Calculated properties

1. surface reaction RuOF4(ads) + AlH2(ads) → RuOF3(ads) + AlH2F(ads) on Ru(0001): optB88-vdW//rev-vdW-DF2 (remark: this method puts whole depositions too far uphill) energy of reaction with all species adsorbed separately -2.23 eV
2. SiOCH model surface of methylated a-SiO2 (2.8 Si-CH3/nm², 1.4 OH/nm²), reaction O-H* + B2H6 → O-BH2* + BH3* + H2 (with further changes of bonds), 1.45 nm² periodic slab model: r2SCAN+rVV10 (remark: not checked against measurements; one patch of a glass that a learned potential made; other bonds change too; the slab may have a lower form) ΔE, separated reactants → adsorbed products 0.03 eV, reaction energy from the separated reactants to the separated products 0.36 eV, desorption energy E_des of the gas-phase product 0.32 eV
3. CH2C(C)O* → CHC(C)O* + H* on Mo(111): optB88-vdW//rev-vdW-DF2 (remark: not checked against measurements) energy of reaction with all species adsorbed separately 0.00 eV